Simulation summary

DFT-PBEsol predicts that PtPd$_{2}$NiSi$_{4}$ (Pm) (ε_[010] = +1%, uniaxial) has a lattice constant a of 5.438 Å, a lattice constant b of 3.508 Å, a lattice constant c of 5.876 Å, a density of 8.579 g/cm³, a mean distance to the nearest neighbour of 2.374 Å and a shortest distance from Pt to its first shell of neighbours of 2.356 Å.